Calculated properties

| Compound | Symmetry | System | Method | Remark | Result | experimental value |
|---|---|---|---|---|---|---|
| TiPt$_5$P | No. 123 | +2.25% shear deformation between [110] and [001] | MACE-MPA-0 (machine-learned potential) | - | lowest optical phonon at the zone centre (negative if imaginary) 71.04 cm⁻¹ | - |
| HfZr$_5$Rh$_4$Cu$_2$ | No. 107 | (110)-plane biaxial strain: +3% | r²SCAN+SOC | - | volume 17.7 Å³/atom | - |
| MnCo | Pm-3m | +3.6% biaxial strain in the (110) plane | MEAM (force field) | without LO-TO splitting | highest zone-center phonon frequency 239 cm-1 | - |
| O4 Pb1 Pt1 | I41md | in the unit cell of SnPtO4 | HSE06 | - | lowest optical phonon at the zone centre (negative if imaginary) -123.2 cm⁻¹ | - |
| IrNi | No. 221 | lattice parameters set to IrAl values | r²SCAN | without LO-TO splitting | highest zone-center phonon frequency 194 cm-1 | - |
| Mo$_3$Ni$_2$ | No. 12 | - | PBEsol | without LO-TO splitting | highest zone-center phonon frequency 281 cm-1 | - |
| CaZnGa | No. 194 | - | PBEsol | - | bulk modulus 51 GPa | - |
| CdI2-type SnSe$_2$ | - | biaxially strained by +3% in the (0001) plane, cell otherwise fixed | HSE06+D3(BJ) | - | calculated smallest direct gap 1.318 eV | unstrained SnSe2 (CdI2 type, P-3m1): smallest direct gap 1.97 eV (single crystal, 77 K, allowed direct transitions, optical absorption edge) |
| K$_2$MoF$_5$ | No. 123 | - | WC | not the ground state | net magnetic moment 0.38 μB/atom | - |
| Al2B2AsP3 | Pm | - | HSE06 | - | mean distance from P to its nearest neighbour 1.990 Å; mean distance from As to its nearest neighbour 2.140 Å | - |
| V$_2$MoAl | No. 131 | - | HSE06 | - | density of states within about 0.2 eV of the Fermi level 0.699 states/eV per atom | - |
| Hg$_5$Se$_4$Te | No. 160 | - | PET-OMat-S (machine-learned potential) | - | bulk modulus 39 GPa | - |
| PdPt$_7$In$_4$ | No. 2 | - | PBEsol | - | formation energy -0.42 eV/atom | - |
| CuTaSn | No. 194 | - | r²SCAN | - | density 11.95 g/cm³; mean distance to the nearest neighbour 2.691 Å; lattice constant a 4.511 Å; lattice constant c 5.725 Å; mean distance from the Ta site to its 14 nearest neighbours 2.956 Å | - |
| LuTl$_2$InCl$_6$ | No. 146 | - | PET-OMat-S (machine-learned potential) | - | lowest optical phonon at the zone centre (negative if imaginary) 29.59 cm⁻¹ | - |
| MnZn3Te4 | P-42m | -1.6% biaxial strain in the (110) plane | r²SCAN+rVV10 | - | net magnetic moment 0.00 μB/atom | - |
| rock salt MgSe | No. 225 | - | HSE06 | - | calculated band gap 2.66 eV | MgSe (zinc blende, F-43m): band gap 4.05 eV (300 K) |
| TlCu$_2$InCl$_6$ | No. 148 | at 1 gigapascals | evGW0@r²SCAN | - | calculated band gap 3.37 eV | - |
| Sr$_2$RuInO$_6$ | No. 225 | - | HSE12s | not the ground state | volume 12.9 Å³/atom | - |
| BeAg2GeTe4 | I-42m | on the lattice of BeAg2SnTe4 | r²SCAN+rVV10 | - | density of states within about 0.2 eV of the Fermi level 0.199 states/eV per atom | - |
| Ba$_2$P | No. 141 | lattice parameters set to Sr$_2$P values | LDA | - | calculated band gap 0.00 eV | - |
| Cu$_2$AlGaS$_4$ | No. 82 | - | PET-OMAD-S (machine-learned potential) | - | volume 18.2 Å³/atom | - |
| La3PdAl3Si2 | P-62m | - | HSE06 | - | volume 22.1 Å³/atom | - |
| Ti$_2$ZrS$_4$Se$_2$ | No. 156 | (0001)-plane biaxial strain: -1% | r²SCAN+D3(BJ) | - | lattice constant a 3.508 Å; lattice constant c 17.64 Å; density 4.181 g/cm³; mean distance to the nearest neighbour 2.489 Å; shortest distance from S to its first shell of neighbours 2.416 Å; longest distance from S to its first shell of neighbours 2.514 Å | - |